DFT results

Q: What does HSE06 hybrid DFT give for copper substituting for silicon in α-quartz SiO2 (charge -2, spin 1/2, about C2 symmetry, nucleus: Si with 4 O at 1.59 to 1.62 Å, 5.94 Å from the atom with the most spin, mean of 2 alike) (remark: the isotropic part lacks core polarization)?
A: The isotropic HFCC of ²⁹Si is -0.57 MHz and the ²⁹Si anisotropic hyperfine parameter b (with A∥ = a + 2b) is -0.11 MHz.